Computed values

the Mg-Cd-Hf-Pt compound Mg3CdHf4Pt6 in Pm was studied in rVV10, where its enthalpy of formation equals -0.79 eV/atom.
stannite Cu2ZnGeS4 in I-42m was studied in r2SCAN, where its median ħω of optical transitions equals 5.113 eV.
Within PET-OMAD-S (machine-learned potential), Zn3Se2Te in P31m (remark: without LO-TO splitting) is found to have a highest-frequency Γ mode without LO–TO splitting of 225 cm^-1.
the Pd-Ag-Sn compound Pd2AgSn in Pmmm was studied in r2SCAN-L, where its theoretical VBM–CBM gap equals 0.00 eV.
VPt7 in Fm-3m (at 2 GPa) was studied in PBEsol, where its V/N equals 14.7 Å3/atom.
Within optPBE-vdW, BaRhSeO6 in P312 (using the BaRhTeO6 cell parameters) is found to have a spin polarisation in the vicinity of the Fermi level of -71.74 % and a max. atomic spin moment ms of 0.523 μB.
Within r2SCAN, the Cr-Re compound Cr3Re4 in I4/mmm (sheared by +0.75% between the [100] and [001] axes) is found to have a D(E) averaged from about 0.2 eV below to about 0.2 eV above EF of 0.964 states/eV per atom, a strain energy of 0.336 meV/atom and a shearing stress of 1.101 GPa.
Within HSE06, Ba3Be3As2PH3 in R3 (+0.8% biaxial strain parallel to (10-10)) is found to have a theoretical direct band gap of 2.658 eV, a strain energy of 0.853 meV/atom and a direction-averaged in-plane stress σip (positive for tension) of 1.030 GPa.